GGA-PBEsol gives Cu$_2$La$_2$I (P$\bar{6}$m2, no. 187) a cell volume per atom of 26.1 Å^3/atom.
PET-MAD-S 1.6 (machine-learned potential) gives BaPt2 (Fd-3m) a cell volume per atom of 21.3 Å^3/atom.